Simulation summary

crystal, space group, theory, bulk elastic modulus [GPa]
Sr4Cu2O7, P21/c, r2SCAN, 106
Ti2MnS6, "P-3m1, No. 164", r²SCAN+rVV10, 41
AcAsO, "Cmcm, No. 63", r2SCAN, 69
NiHf5Sb3, "P6_3/mcm, No. 193", r2SCAN, 131
Sb2P3Te9, "P2_1/c, No. 14", r²SCAN+rVV10, 18
Ag3Au2Sn, Fddd, r2SCAN, 108
SnHfTe3, "Pnma, No. 62", r²SCAN+rVV10, 24
Mn5MgO8, "I-4m2, No. 119", r²SCAN+rVV10, 150
PrPS, "Pnma, No. 62", r²SCAN+rVV10, 81
MgAg2GeSe4, "I-4, No. 82", r2SCAN, 51
Cu2BaGeS4, "P3_121, No. 152", r2SCAN, 63
In4Pt4Ba3, "I-43m, No. 217", r2SCAN, 65
InMgLi, "P6_3/mmc, No. 194", r2SCAN, 38
CrZnLa3S7, "P6_3, No. 173", r2SCAN, 55
Al3Mn4, "C2/m, No. 12", r2SCAN, 75
Sc4GeTe3, P2/c, r2SCAN, 67